DFT results

Q: What does HSE06 give for Ba2PrInTe5 (Cmc21) (remark: without spin-orbit coupling)?
A: The m*_DOS,h (HSE06) is 0.92 m0, the HSE06 electron DOS mass is 0.28 m0, the Nv*K* for holes (HSE06) is 1.4, the hole mass mh along the lowest-mass direction with the HSE06 hybrid functional is 0.34 m0, the HSE06 hole effective mass along the heaviest direction is 1.97 m0 and the minimum vertical separation between the two highest valence bands near the VBM (HSE06) is 0.05 eV.